First-principles data

According to r²SCAN, trigonal Mg2SSe3Zn2 [P3m1] (+1% uniaxial strain along [11-20]) has a strain averaged over the two transverse directions of -0.315 %.

At the HSE level, rhombohedral Al2PSb [R3m] (+1.5% uniaxial strain along [0001]) shows a strain averaged over the two transverse directions of -0.312 %.

At the GGA-PBEsol level, rhombohedral Mg3S3Se2Zn2 [R3m] (-2.25% uniaxial strain along [1-100]) shows a strain averaged over the two transverse directions of 0.756 %.

At the r²SCAN level, wurtzite SZn [P63mc] (+0.75% uniaxial strain along [1-100]) shows a strain averaged over the two transverse directions of -0.217 %.

According to r²SCAN, wurtzite BeO [P63mc] (-1% uniaxial strain along [11-20]) has a strain averaged over the two transverse directions of 0.185 %.

At the rVV10 level, trigonal S2SnTe2Zr [P3m1] (-0.75% uniaxial strain along [11-20]) shows a strain averaged over the two transverse directions of 0.276 %.

At the r²SCAN level, tetragonal AlB2N2P [I-4m2] (+1.5% uniaxial strain along [001]) shows a strain averaged over the two transverse directions of -0.372 %.

According to r²SCAN, MnRe3Ga4Si4 [I4mm] (-1.5% uniaxial strain along [110]) has a strain averaged over the two transverse directions of 0.372 %.

At the HSE level, tetragonal AuCuLiPSe4 [I-4] (+0.5% uniaxial strain along [001]) shows a strain averaged over the two transverse directions of -0.180 %.

According to r²SCAN, B2PSb [R3m] (+1.5% uniaxial strain along [0001]) has a strain averaged over the two transverse directions of -0.162 %.

At the HSE level, Cd5S3Se2 [I-4m2] (-2% uniaxial strain along [001]) shows a strain averaged over the two transverse directions of 0.833 %.

At the r²SCAN level, wurtzite CdS [P63mc] (+2% uniaxial strain along [0001]) shows a strain averaged over the two transverse directions of -0.648 %.